Compound & Symmetry & Case & Theory & Remark & Computed energy band gap [eV] & experimental value \\
\hline
Sr₃Y₄O₉ & R3, No. 146 & - & r²SCAN & - & 4.3 & - \\
Hg₈SeTe₇ & P4̄m2, No. 115 & - & TASK & - & 0.0 & - \\
Ge₂Si & Imma, No. 74 & - & HISS+SOC & - & 1.2 & - \\
Hf₄AlC₂Te & P6̄m2, No. 187 & - & TM & - & 0.0 & - \\
La₄S₂TeSeH₄ & C2/m, No. 12 & biaxially strained by +2.4% in the (001) plane & r²SCAN & - & 2.4 & - \\
AgSnGaF6 & P312 & on the lattice of NaSnGaF6 & mBEEF & - & 3.1 & - \\
ZrTi2CuN & P4/mmm & - & HSE & - & 0.0 & - \\
InGa₃P₃As & R3m, No. 160 & - & GGA-PBEsol & - & 0.8 & - \\
Al₃BSbAs₃ & Amm2, No. 38 & - & r²SCAN & - & 1.0 & - \\
CaLaNi & Cmcm, No. 63 & - & BEEF-vdW & - & 0.0 & - \\
MgLaAuGa & F4̄3m, No. 216 & - & HSE & - & 0.0 & - \\
CsLiS & P6̄m2, No. 187 & lattice parameters set to CsLiSe values & PBEsol+D3 & - & 2.2 & - \\
AgSc2Au & Fm-3m & on the lattice of MgSc2Au & WC & - & 0.0 & - \\
NaH₂N & P4̄2₁m, No. 113 & -1.5% biaxial strain parallel to (001), zero out-of-plane strain & DFT-LDA & - & 2.9 & - \\
KNa3S2 & P-4m2 & - & r²SCAN+D4 & - & 2.9 & - \\
AgSn₂ & Fm3̄m, No. 225 & biaxially strained by +0.8% in the (111) plane & vdW-DF & - & 0.0 & - \\
NbTiB₄ & P6/mmm, No. 191 & lattice parameters set to ZrTiB₄ values & HSE & - & 0.0 & - \\
Hf₂TaRu & P4/mmm, No. 123 & - & rSCAN & - & 0.0 & - \\
lanthanum sulfide & R3̄c, No. 167 & - & HSE & - & 3.6 & La2S3 (phase not stated): band gap = 2.77 eV \\
SnSi2Ge2 & Cm & - & HSEsol & - & 0.7 & - \\
Ca₂MgS₃ & P3̄m1, No. 164 & - & HSE & - & 3.6 & - \\
TaIr₅ & P2/m, No. 10 & - & HSE & - & 0.0 & - \\
Ca3PBr3 & Pm-3m & - & r²SCAN+D3(BJ) & - & 2.0 & - \\
Ba₃MoO₆ & R3̄, No. 148 & - & evGW0@r²SCAN & - & 4.2 & - \\
BaCdOSe & P6₃mc, No. 186 & lattice parameters set to BaCdOS values & r²SCAN & - & 2.3 & - \\
CdZn₃S₃Te & Cm, No. 8 & +1.5% strain applied along the [100] axis & revPBE0 & - & 1.8 & - \\
silicon carbide & Imm2, No. 44 & biaxially strained by +1.6% in the (100) plane & r²SCAN & - & 0.8 & unstrained SiC (6H, P63mc): band gap = 3.0 eV (300 K) \\
AsSeCl & P3m1, No. 156 & - & r²SCAN+D3(BJ) & - & 1.3 & - \\
RuCuO₃ & Pmmm, No. 47 & - & HSE & - & 0.0 & - \\
NaZr₂N₃ & P3̄m1, No. 164 & - & DD-r²SCANH & - & 3.1 & - \\
V₅Al & Cmmm, No. 65 & lattice parameters set to Nb₅Al values & GGA-PBEsol & - & 0.0 & - \\
Au₅Ge & C2/m, No. 12 & - & HISS & doubtful: it relaxed to a cell whose proportions differ from the given one's by over 8% & 0.0 & - \\